{"compound": "cyclo[CH2CH2CHCHCH2CHCHCH] adsorbed on Pt(111)", "method": "r2SCAN+rVV10//rev-vdW-DF2", "remark": "the same calculation in rev-vdW-DF2 missed its lab check", "formation energy (reference species: CH4(g), H2(g)) [eV]": 6.60}